Computed values

| formula | space group | system | theory | remark | result |
|---|---|---|---|---|---|
| Y2AuZn3Ga4 | P-4m2 | neutral Ga vacancy (site 3 of 3), 30-atom cell | HSE06 | - | density of states within about 0.4 eV of the Fermi level 0.304 states/eV per atom |
| 1T-PdTe2 | - | Cd atom occupying a Pd lattice site (Cd_Pd), 16.7% Cd doping | r2SCAN | - | density of states within about 0.4 eV of the Fermi level 0.462 states/eV per atom |
| CoWZrSi2 | I-4m2, tetragonal | neutral Si monovacancy (V_Si), 25-site supercell | r2SCAN | - | density of states within about 0.4 eV of the Fermi level 0.689 states/eV per atom; spin polarisation near the Fermi level -11.74 %; net spin moment of the cell 5.136 μB; largest spin moment on one atom 1.102 μB |
| GaY4Mg3 | P4/mmm, tetragonal | In atom occupying a Mg lattice site (In_Mg) (next to 6 Mg and 8 Y), 1 out of 12 | optB86b-vdW | - | density of states within about 0.4 eV of the Fermi level 0.886 states/eV per atom |
| Al4Zr2C5 | R-3m | - | HSE06 | - | density of states within about 0.4 eV of the Fermi level 0.107 states/eV per atom |
| CuAg5Au6 | Immm, orthorhombic | neutral Au monovacancy (V_Au) (next to 6 Ag, 4 Au and 2 Cu), 36-site supercell | r2SCAN | - | density of states within about 0.4 eV of the Fermi level 0.261 states/eV per atom |
| RuWGe2 | Fm-3m, cubic | neutral W on the Ge site (W_Ge), 32-site supercell | PBEsol | - | density of states within about 0.4 eV of the Fermi level 0.924 states/eV per atom |
| Nb4Hf2CN5 | P3m1, trigonal | neutral Hf monovacancy (V_Hf) (next to 6 N), 48-site supercell | HSE03 | - | density of states within about 0.4 eV of the Fermi level 0.198 states/eV per atom |
| Ag3InGa2Se6 | C2/m | - | HSE06 | - | density of states within about 0.4 eV of the Fermi level 0.208 states/eV per atom |
| In2Sr6NF | Fm-3m, cubic | Ga atom occupying an In lattice site (Ga_In), 1 out of 8 | r²SCAN+SOC | - | density of states within about 0.4 eV of the Fermi level 0.606 states/eV per atom |
| MoScCa2O6 | C2/m, monoclinic | - | r2SCAN | - | density of states within about 0.4 eV of the Fermi level 0.216 states/eV per atom; spin polarisation near the Fermi level 91.81 %; shear modulus (Hill average) 77.58 GPa; Young's modulus (Hill average) 201.4 GPa; largest spin moment on one atom 0.603 μB; Poisson's ratio (Hill average) 0.298 |
| Nb4TaZrN6 | P3m1, trigonal | W atom occupying a Nb lattice site (W_Nb) (site 4 of 4), 1 out of 16 | HSE06 | - | density of states within about 0.4 eV of the Fermi level 0.170 states/eV per atom |
| Rh2CaGe2 | I4/mmm, tetragonal | - | r²SCAN+SOC | - | density of states within about 0.4 eV of the Fermi level 0.332 states/eV per atom |
| Sc3Y5 | P4mm, tetragonal | - | r²SCAN+SOC | - | density of states within about 0.4 eV of the Fermi level 1.719 states/eV per atom |
| Co11Ir3 | P-6m2, hexagonal | Au atom occupying a Co lattice site (Au_Co) (site 5 of 6), 9.09% Au doping | HISS | doubtful: the cell isn't fully relaxed | density of states within about 0.4 eV of the Fermi level 0.302 states/eV per atom; spin polarisation near the Fermi level -19.35 %; net spin moment of the cell 23.27 μB; largest spin moment on one atom 2.466 μB |
| MoNb2Zr3N6 | P-6m2, hexagonal | neutral Mo monovacancy (V_Mo), 48-site supercell | SG4 | - | density of states within about 0.4 eV of the Fermi level 0.414 states/eV per atom |